First-principles data

rock-salt ZrN in Fm-3m, +2.25% shear strain between [001] and [110] / HSE / wavenumber of the lowest-lying optical phonon at the Brillouin zone centre (negative if imaginary) 504.6 1/cm